Task: estimate the LDA result for TiBr4 (space group C2/c).
Answer: hole mass (harmonic mean over directions) 0.754 m_e

Task: estimate the r²SCAN result for BaSrLiReO6 (space group F-43m) (remark: doubtful).
Answer: hole mass (harmonic mean over directions) 1.812 m_e